Simulation summary

isolated Mo adatom on Cu(111) with 25% Mg in the top layer / r²SCAN+rVV10 (remark: the added element's arrangement is assumed) / adatom–surface-atom exchange energy: -0.535 eV